Formula; System; Theory; Remark; Result
amorphous Al2O3 surface at a coverage of 7.2 OH per nm²; Hf atom (bonded to 4 N, and to O of the surface) of intact adsorbed Hf(NEt2)4, surface concentration Γ = 0.45 nm⁻²; PBEsol ΔSCF on r2SCAN+rVV10 geometries; "its lab check passed, but had no case like this; one small patch, and a learned potential made the glass; the surface is metastable, as it has a lower form; its calibration, in a metal, may not carry over; at best metastable, as a reacted form is lower; less sure for a transition metal in a compound"; core-level Hf 4f7/2 binding energy (from the vacuum level of the adsorbate-free surface, calibrated to one measured line) 19.22 eV
H-covered Si(001)-2×1, strained by −3.0% in its plane; neutral Al atom on Si's site, 2.22 nm² cell; r2SCAN+rVV10; this method missed its lab check; "segregation energy from the ninth atomic layer to the sixth atomic layer (negative if favourable) 0 eV; segregation energy from the ninth atomic layer to the top atomic layer, with that site's H gone to the gas as ½ H2 (negative if favourable) -0.10 eV"
fluorinated (-111) surface of monoclinic HfO2 with 18.3 F atoms per nm²; "reaction Hf* + DME(g) → Hf(DME)* (DME = 1,2-dimethoxyethane) at a top Hf atom (originally bonded to 6 F; already out on the surface, 6.3 Å from its lattice site), reconstructed surface, 1.31 nm² cell"; HSE06-D3(BJ)//r2SCAN+rVV10; "not checked against measurements; includes a rearrangement of the surface; the surface has many rebuilt forms, and lower ones may exist; the surface is metastable, as it has a lower form"; reaction energy of the ligand's uptake -2.35 eV
hydroxylated bixbyite In2O3(111) surface with 3.4 bridging OH groups per nm²; "surface In atom (bonded to 5 O, and to O of the adsorbate; 1.4 Å below the adsorbate-free surface's top heavy atom) beside reacted acetylacetone (enol) (split into C5H7O2 (on In) and H (on O)), surface concentration Γ = 0.56 nm⁻²"; PBEsol ΔSCF on r2SCAN+rVV10 geometries; other products may be lower; core-level In 3d5/2 binding-energy shift (relative to the substrate's own line) 0.12 eV
shorted metal-ferroelectric-metal structure of Pca2_1 Hf0.5Zr0.5O2(001) with O-terminated IrO2(100) as top and bottom electrodes; 8 cation planes thick, ordered alloy, rutile IrO2 strained to fit the film, abrupt single-domain model, polarization counted from cubic fluorite, with 1/2 O removed for each outermost cation at its top interface, polarized toward the top interface; r2SCAN+rVV10; "not checked against measurements; an electrode reconstructed; the film became distorted at an interface; the reference film became distorted at an interface; includes any change in the interface's reconstruction"; energy change from the stoichiometric interface (relative to O2 at 0 K, uncorrected) 3.10 eV per O removed
fluorine-assisted abstraction BH3* + F* → BH2* + HF* on Mo(321) precovered with 10.8 F per nm²; cell cross-section 1.11 nm^2; optB88-vdW//rev-vdW-DF2; "not checked against measurements; the layer rearranges into a higher form than its reference, and a lower one may exist"; reaction energy (each species adsorbed separately) 0.78 eV
amorphous HfF4 (a-HfF4); ligand transfer F* + AlH(CH3)2 → H* + AlF(CH3)2, which hands H to a top Hf atom (originally bonded to 6 F), 1.39 nm^2 surface supercell; r2SCAN+rVV10; "not checked against measurements; one site of one small amorphous model"; "adsorption energy before reaction (negative if bound) -1.86 eV; reaction energy (from the separated reactants to the separated products) 0.42 eV; reaction energy (from the separated reactants to the adsorbed products, before desorption) -1.49 eV; desorption energy of the gaseous product 1.92 eV"
m-WO3(001), clean surface; etch step Br2(g) → Br (on 1 O) + Br (on 1 W) (Br2 breaking its Br-Br bond), 1.08 nm^2 surface supercell; HSE06-D3(BJ)//r2SCAN+rVV10; not checked against measurements; "adsorption energy before reaction (negative if bound) -0.62 eV; reaction energy (from the separated reactants to the product) 0.98 eV"